compound, case, theory, remark, result
bare Mo(110), "surface Mo atom (bonded to H and 10 Mo, and to B of the adsorbate; 0.1 Å above the adsorbate-free surface's top heavy atom; one of 3 alike) beside reacted B2H6 (split into B2H5 (on Mo) and H (on Mo)), coverage 0.89 per nm²", r2SCAN+rVV10, other products may be lower, molybdenum–hydrogen bond length 2.02 angstrom; Mo-Mo bond length (min) 2.67 angstrom; largest bonded Mo–Mo distance 3.21 angstrom; Mo–B bond length to the adsorbate 2.44 angstrom
amorphous Al2O3 surface bearing 7.2 OH groups per nm², "reaction O-H* + Ru(tmm)(CO)3 → O-Ru(CO)3(tmm·H)* (Ru(tmm)(CO)3 = tricarbonyl(trimethylenemethane)ruthenium) at a full inhibitor layer of acetic acid (bound by AcOH + OH* → C2H3O2* + H2O; 5.4 per nm²), less one molecule per cell,, 1.11 nm² cell", r2SCAN+rVV10, one patch of a glass that a learned potential made; the reference layer relaxed to a lower form; the slab has a lower form, net Bader charge of the reacting O atom at the TS -1.58 e; net Bader charge of the reacting H atom at the TS 0.25 e; net Bader charge of the reacting Ru atom at the TS 0.97 e; net Bader charge of the reacting C atom at the TS -0.20 e